InGaZnO<sub>4</sub> in the amorphous phase, O atom (neighbours Zn at 1.92 Å (which has 4 O), In at 2.08 Å (5 O), In at 2.08 Å (5 O); 3.91 Å from the defect) at an O vacancy (charge 0; the missing O was bonded to 2 In and 2 Zn; nearest metals In at 1.4 Å, Zn at 1.8 Å, In at 2.4 Å, Zn at 2.8 Å and In at 3.8 Å), 1 eV smearing, energy calibration from the experimental ZnO peak position
functional: r2SCAN with half a core hole
remark: such values missed their lab check; a learned potential made the glass
peak energy of the O K-edge absorption (5th of 5 peaks): 547.3 eV